Simulation summary

HSE06 run on BiSbSe3, sheet, two layers, parallel, Se over Se (remark: doubtful) finished: electron affinity = 4.94 eV
r²SCAN+D3(BJ) run on Bi₂SeTe₂, atomically thin sheet, two monolayers in the same orientation, tellurium above selenium (remark: doubtful) finished: electron affinity = 5.21 eV
PBE0@PBE run on GaInSe₂, atomically thin sheet, bilayer, 180° twist, Se above a hollow site (remark: doubtful) finished: electron affinity = 4.14 eV
PBE run on C₃N₃Nb₄Ta₂ (Pc, No. 7), (2+2) SL finished: formation energy = -0.72 eV per atom
r2SCAN run on Pb2Sn2S2TeSe (Pm), 1 + 1 superlattice finished: hole mass (harmonic mean over directions) = 0.129 m_e
r2SCAN run on Ni2SnBi (P-6m2), 1 + 1 superlattice finished: density of states within about 0.4 eV of the Fermi level = 0.505 states/eV per atom
PET-MAD-S 1.6 (machine-learned potential) run on SSe₂TeZn₄ (P3m1, No. 156), (1+1) SL finished: shear modulus (Hill average) = 28.85 GPa, Young's modulus (Hill average) = 74.49 GPa, elastic constant C11 = 98.42 GPa, elastic constant C12 = 42.03 GPa, elastic constant C13 = 33.81 GPa, elastic constant C33 = 118.6 GPa
PBE run on CoCu₂Pt (P4mm, No. 99) finished: density of states within about 0.4 eV of the Fermi level = 0.804 states/eV per atom, spin polarisation near the Fermi level = -51.21 %, largest spin moment on one atom = 1.748 μB
PBE run on Ge₂TiZr (Amm2, No. 38) finished: formation energy = -0.52 eV per atom
MACE-MPA-0 (machine-learned potential) run on Al₂CaPbSi (P3m1, No. 156) finished: formation energy = -0.15 eV per atom
r²SCAN+D3(BJ) run on SSnTe, atomically thin sheet, two monolayers in the same orientation, tellurium above sulfur (remark: doubtful) finished: work function = 5.69 eV
revPBE+D3(BJ)-ATM run on SeTe₂Y₂, atomically thin sheet, two monolayers stacked with a 180° twist, tellurium above tellurium finished: ionization energy = 5.58 eV
r2SCAN run on LaPd2GaSb (Pma2), 2 + 2 superlattice finished: density of states within about 0.4 eV of the Fermi level = 0.500 states/eV per atom
PBEsol run on Ge₂STe (Cm, No. 8) finished: lattice constant a = 7.091 Å, lattice constant b = 3.976 Å, lattice constant c = 6.796 Å, density = 5.600 g/cm³, mean distance to the nearest neighbour = 2.599 Å, β of the conventional cell = 109.3 °
AM05 run on CdCs₂I₆Sn (P4/m, No. 83) finished: hole mass (harmonic mean over directions) = 0.311 m_e
PBE+D3(BJ) run on Sb₂SeTe₂, atomically thin sheet (remark: doubtful) finished: electron affinity = 4.03 eV
PBE+D3(BJ) run on MoTe₂, atomically thin sheet, bilayer, 180° twist, Te above a hollow site finished: electron affinity = 3.78 eV
PBEsol+D3 run on CdHgSTe (P3m1, No. 156) finished: calculated band gap = 0.00 eV
r2SCAN run on FeSb₂Zn (P-3m1, No. 164) finished: magnetic moment = 0.38 μB per atom
PBEsol run on InSe, sheet, two layers, parallel, Se over a hollow finished: electron affinity = 4.46 eV
MS2 run on ScBiSe2Te, sheet (remark: doubtful: it includes the strain energy of another functional's geometry) finished: formation energy = -0.87 eV per atom
PBE+D3(BJ) run on Bi₃N₄, atomically thin sheet, two monolayers stacked with a 180° twist, nitrogen above nitrogen finished: work function = 6.34 eV
r²SCAN+rVV10 run on S₂W, atomically thin sheet, bilayer, 0° twist, S at the hollow site (remark: doubtful) finished: ionization energy = 5.49 eV
PBE+D3(BJ) run on ReSe₄W (P-6m2, No. 187) finished: density = 9.762 g/cm³, mean distance to the nearest neighbour = 2.529 Å, lattice constant a = 3.257 Å, lattice constant c = 12.70 Å, mean distance from Re to its 6 nearest neighbours = 2.526 Å
HSE06 run on In2TeSe, sheet, two layers, parallel, Se over Te finished: calculated smallest direct gap = 1.573 eV
SCAN run on B₄Fe₂NiPt (Pm, No. 6), (1+1) SL finished: magnetic moment = 0.38 μB per atom
HSE06 run on KSnP (P63mc) finished: calculated band gap = 1.46 eV
HSE06 run on MoSe₂Te₂W (P3m1, No. 156) finished: calculated band gap = 1.05 eV
LDA run on Ag₂Cu₄NiPt (P4/mmm, No. 123), (2+2) SL (remark: doubtful: it includes the strain energy of another functional's geometry) finished: formation energy = 0.07 eV per atom
r²SCAN+D3(BJ) run on AsI₂S₂Sb (P2₁/m, No. 11), (4+4) SL finished: mean distance from Sb to its 3 nearest neighbours = 2.612 Å, mean distance from As to its 3 nearest neighbours = 2.470 Å
rVV10 run on Sn2SeS (P21/c), 2 + 2 superlattice finished: calculated band gap = 0.75 eV
PBEsol run on C₆HfNb₂Ta₂Ti (P3m1, No. 156), (2+2) SL finished: density of states within about 0.4 eV of the Fermi level = 0.301 states/eV per atom